According to WC, O3-NaRhO2 (-1.5% isotropic strain within the (0001) plane) has a mean electron effective mass of 0.81 m_e. At the PBEsol level, NaScSe2 [R-3m, rhombohedral] shows a volume of 22.5 Å³/atom. According to HSE06, Sc2GaN3 [P-3m1] has a theoretical band gap of 1.88 eV. According to PBEsol, Ga2InP3 [I-4m2, tetragonal] has a lowest optical phonon at the zone centre (negative if imaginary) of 71.68 cm⁻¹, a mean lattice thermal conductivity at 300 K of 45.27 W/(m K), a lattice thermal conductivity across the c axis at 300 K of 51.64 W/(m K) and a mean lattice thermal conductivity at 300 K with a single isotope of each element of 47.28 W/(m K).